DFT results

Crystal  Space group  Theory  Result
NaAcP2S6  P-1  DFT (r2SCAN)  hole mass (at 20° from [11−1]) 1.4 m_e; hole mass (at 9° from [101]) 3.1 m_e; hole mass (at 22° from [1−10]) 7.5 m_e
KTl3V2Cl9  C2/m  r²SCAN+U+rVV10  hole mass (at 15° from [101]) 6.8 m_e; hole mass (along b) 19 m_e; hole mass (at 24° from c) 21 m_e
CsTi2Cl7  P2_1/m  r²SCAN+U+rVV10  hole mass (along b) 46 m_e
V2O2(OH)3  Cm  r²SCAN+U+rVV10  hole mass (at 3° from c) 4.4 m_e; hole mass (along b) 5.8 m_e; hole mass (at 3° from the normal to the bc plane) 22 m_e
K3CdBr5  I4/mcm  r²SCAN+rVV10  hole mass (in the ab plane) 3.1 m_e; hole mass (along c) 6.6 m_e
MgSb  Pbca  r²SCAN+rVV10  hole mass (along c) 0.42 m_e; hole mass (along a) 0.57 m_e; hole mass (along b) 0.84 m_e
CrICl2  C2/m  r²SCAN+U+rVV10  hole mass (at 2° from [10−1]) 4.6 m_e; hole mass (along b) 9.6 m_e; hole mass (along [101]) 12 m_e
TlSr3NiO6  C2/c  r²SCAN+U  hole mass (at 4° from c) 2.0 m_e; hole mass (along b) 6.8 m_e; hole mass (at 4° from the normal to the bc plane) 9.1 m_e
RbNa2VCl6  R3  r²SCAN+U+rVV10  hole mass (in the ab plane) 9.4 m_e; hole mass (along c) 41 m_e
K2(N3)Br  P4/mbm  DFT (r2SCAN)  hole mass (in the ab plane) 1.4 m_e
Y2CuB4O10  P21/c  DFT (r2SCAN)  hole mass (along a) 27 m_e; hole mass (along b) 34 m_e
Pb4(CO3)Cl6·H2O  P2_1/m  r²SCAN+rVV10  hole mass (along b) 1.4 m_e; hole mass (at 4° from a) 2.1 m_e; hole mass (at 4° from the normal to the ab plane) 7.9 m_e
C16H14N4  P-1  r²SCAN+rVV10  hole mass (at 13° from [101]) 3.0 m_e; hole mass (at 9° from the normal to the ac plane) 19 m_e; hole mass (at 21° from a) 48 m_e
Ba3MgSb2O9  P-3m1  DFT (r2SCAN)  hole mass (in the ab plane) 1.9 m_e; hole mass (along c) 2.5 m_e
In5Se5Br  Pmn2_1  r²SCAN+rVV10  hole mass (along c) 0.64 m_e; hole mass (along a) 0.72 m_e; hole mass (along b) 1.2 m_e
La4Se7S  P1  r²SCAN+rVV10  hole mass (at 2° from [110]) 0.10 m_e; hole mass (at 29° from the normal to the bc plane) 0.41 m_e; hole mass (along c) 34 m_e